Formula; Space group; Case; Method; Remark; Result
Zn7Al; P-6m2; -; r2SCAN; -; density of states within about 0.4 eV of the Fermi level 0.194 states/eV per atom
VFePtPd; #119; neutral Fe-on-Pd antisite, 32-atom cell; PBEsol; doubtful; "density of states within about 0.4 eV of the Fermi level 0.921 states/eV per atom; spin polarisation near the Fermi level -54.60 %; net spin moment of the cell 13.99 μB; largest spin moment on one atom 2.548 μB"
SrMnNiGe2; #119; neutral vacant Mn site, 25-atom cell; PBEsol; -; "density of states within about 0.4 eV of the Fermi level 0.602 states/eV per atom; spin polarisation near the Fermi level 5.30 %; net spin moment of the cell 9.107 μB; largest spin moment on one atom 2.521 μB"
Ca3NTe; #221; neutral native N interstitial, 40-atom cell; PBEsol; -; density of states within about 0.4 eV of the Fermi level 0.358 states/eV per atom